Calculated properties

gas-phase dissociation CuCp(CO) → CuCp + CO by ωB97M-V//ωB97X-D3(BJ) (remark: not checked against measurements; far from the other functionals) -> 0 K bond dissociation energy 1.76 eV
the gas-phase dissociation HSO2 → S(O)H + O by CCSD(T)//ωB97X-D3(BJ) (remark: not checked against measurements) -> 0 K bond dissociation energy 3.75 eV